Simulation summary

When Rb3MoBr6 (R-3c) is calculated with r2SCAN+rVV10, the largest site-resolved magnetic moment is 2.20 μ_B, the μ_0M is 0.00 T and the E(lowest non-FM order) − E(FM) is -2 meV per magnetic atom.